{"compound": "methylated a-SiO2 slab modeling SiOCH, bearing 2.8 Si-CH3 groups and 1.4 OH groups per nm²", "system": "diethyl disulfide adsorbed, in-plane cell area 1.45 nm²", "method": "r²SCAN+rVV10", "remark": "one patch of a glass that a learned potential made; the slab may have a lower form", "dipole moment change per cell upon adsorption (positive end outward = positive) [e Å]": 0.12, "zero-point vibrational energy correction to E_ads [eV]": 0.03, "entropy of adsorption in the harmonic approximation at 250 °C and 1 bar [J/(mol K)]": -171}
{"compound": "bare W(110)", "system": "H2 adsorbed on a full inhibitor layer of acetic acid (bound by AcOH → C2H3O2* + ½ H2; 7.4 per nm²), 1.48 nm² cell", "method": "r²SCAN+rVV10", "dipole moment change per cell upon adsorption (positive end outward = positive) [e Å]": 0.00, "Φ(with adsorbate) − Φ(without adsorbate) [eV]": 0.00, "zero-point vibrational energy correction to E_ads [eV]": 0.04, "entropy of adsorption in the harmonic approximation at 250 °C and 1 bar [J/(mol K)]": -59}
{"compound": "amorphous Si3N4, surface groups: 4.3 NH2/nm² + 4.3 NH/nm²", "system": "bis(cyclopentadienyl)cobalt adsorbed, in-plane cell area 1.16 nm²", "method": "r²SCAN+rVV10", "remark": "one patch of a glass that a learned potential made; the slab has a lower form", "dipole moment change per cell upon adsorption (positive end outward = positive) [e Å]": 0.06, "zero-point vibrational energy correction to E_ads [eV]": 0.04, "entropy of adsorption in the harmonic approximation at 250 °C and 1 bar [J/(mol K)]": -170}
{"compound": "Cu2O(100) surface bearing 5.6 bridging OH groups per nm², representing the native oxide of copper", "system": "isopropoxodimethylaluminium adsorbed, in-plane cell area 1.43 nm²", "method": "r²SCAN+rVV10", "remark": "includes a rearrangement of the surface", "dipole moment change per cell upon adsorption (positive end outward = positive) [e Å]": -0.03, "zero-point vibrational energy correction to E_ads [eV]": 0.06, "entropy of adsorption in the harmonic approximation at 250 °C and 1 bar [J/(mol K)]": -227}
{"compound": "AlN(0001), with NH2 on three in four of the top Al atoms and NH3 on the rest", "system": "tetraisopropoxohafnium adsorbed, 1.00 nm² cell", "method": "r²SCAN+rVV10", "remark": "crowded by its periodic images; the polar slab has an unscreened field", "dipole moment change per cell upon adsorption (positive end outward = positive) [e Å]": -0.02, "zero-point vibrational energy correction to E_ads [eV]": 0.06, "entropy of adsorption in the harmonic approximation at 250 °C and 1 bar [J/(mol K)]": -248}
{"compound": "hydroxylated monoclinic ZrO2 (-111) surface with a bridging OH density of 4.5 nm⁻²", "system": "tricarbonyl(trimethylenemethane)ruthenium adsorbed, in-plane cell area 1.33 nm²", "method": "r²SCAN+rVV10", "dipole moment change per cell upon adsorption (positive end outward = positive) [e Å]": 0.19, "zero-point vibrational energy correction to E_ads [eV]": 0.02, "entropy of adsorption in the harmonic approximation at 250 °C and 1 bar [J/(mol K)]": -181}
{"compound": "a-HfO2 (6.7 OH/nm²)", "system": "H2O adsorbed on a full inhibitor layer of pivalic acid (bound by tBuCOOH + OH* → C5H9O2* + H2O; 3.3 per nm²), in-plane cell area 1.19 nm²", "method": "r²SCAN+rVV10", "remark": "one patch of a glass that a learned potential made", "dipole moment change per cell upon adsorption (positive end outward = positive) [e Å]": -0.03, "zero-point vibrational energy correction to E_ads [eV]": 0.12}
{"compound": "a-Al2O3 (7.2 OH/nm²)", "system": "HCOOH adsorbed, in-plane cell area 1.11 nm²", "method": "r²SCAN+rVV10", "remark": "includes a surface proton's move; one patch of a glass that a learned potential made; the slab has a lower form", "dipole moment change per cell upon adsorption (positive end outward = positive) [e Å]": 0.09, "zero-point vibrational energy correction to E_ads [eV]": 0.04, "entropy of adsorption in the harmonic approximation at 250 °C and 1 bar [J/(mol K)]": -177}
{"compound": "bare (111) face of copper", "system": "aniline adsorbed, in-plane cell area 0.88 nm²", "method": "r²SCAN+rVV10", "dipole moment change per cell upon adsorption (positive end outward = positive) [e Å]": 0.61, "Φ(with adsorbate) − Φ(without adsorbate) [eV]": -1.25, "zero-point vibrational energy correction to E_ads [eV]": 0.03, "entropy of adsorption in the harmonic approximation at 250 °C and 1 bar [J/(mol K)]": -172}
{"compound": "bare (0001) face of ruthenium", "system": "butylphosphonic acid adsorbed, in-plane cell area 1.01 nm²", "method": "r²SCAN+rVV10", "dipole moment change per cell upon adsorption (positive end outward = positive) [e Å]": 0.65, "Φ(with adsorbate) − Φ(without adsorbate) [eV]": -1.16, "zero-point vibrational energy correction to E_ads [eV]": -0.04, "entropy of adsorption in the harmonic approximation at 250 °C and 1 bar [J/(mol K)]": -208}
{"compound": "bare (110) face of molybdenum", "system": "H2 adsorbed on a full inhibitor layer of methanethiol (bound by MeSH → CH3S* + ½ H2; 7.8 per nm²), in-plane cell area 1.54 nm²", "method": "r²SCAN+rVV10", "dipole moment change per cell upon adsorption (positive end outward = positive) [e Å]": 0.00, "Φ(with adsorbate) − Φ(without adsorbate) [eV]": -0.01, "zero-point vibrational energy correction to E_ads [eV]": 0.02, "entropy of adsorption in the harmonic approximation at 250 °C and 1 bar [J/(mol K)]": -49}
{"compound": "TiN(111) with θ(O) = 1 at the next N sites and θ(H) = 1/3 on top of the O", "system": "tricarbonyl(trimethylenemethane)ruthenium adsorbed, in-plane cell area 0.93 nm²", "method": "r²SCAN+rVV10", "dipole moment change per cell upon adsorption (positive end outward = positive) [e Å]": 0.08, "Φ(with adsorbate) − Φ(without adsorbate) [eV]": -0.15, "zero-point vibrational energy correction to E_ads [eV]": 0.02, "entropy of adsorption in the harmonic approximation at 250 °C and 1 bar [J/(mol K)]": -177}